Calculated properties

Q: What does PBEsol give for orthorhombic Li₄CuAgAu₂O₄ (space group Fmm2, orthorhombic)?
A: The formation enthalpy is -1.08 eV atom⁻¹.